Calculated properties

Compound, Space group, Case, Functional, Result, observed
3C-SiC, -, -, GAM, calculated smallest direct gap 5.161 eV, "smallest direct gap = 6.0 eV (3C, 298 K)"
CsRb2KS2, P-4m2, +2.4% uniaxial strain along [100], TPSS, calculated smallest direct gap 2.454 eV, -
Ag3As11, Cm, "+2% biaxial strain in the (001) plane, other dimensions held", DFT-HSE06, calculated smallest direct gap 1.294 eV; energy relative to the unstrained cell 5.341 meV/atom, -
KNa2BiBr6, R3, +1.6% biaxial strain in the (0001) plane, revTPSS, calculated smallest direct gap 3.872 eV, -
Sn4Se2STe, Cmmm, on the lattice of Pb4Se2STe, mTASK, calculated smallest direct gap 0.300 eV, -
Mg5ZnO6, P-3m1, at 20 GPa, DSH, calculated smallest direct gap 7.994 eV, -
CdN6, C2, +2.4% uniaxial strain along [100], DFT-HSE06, calculated smallest direct gap 3.621 eV, -
YNaSTe, R3m, -, optB88-vdW, calculated smallest direct gap 2.111 eV, -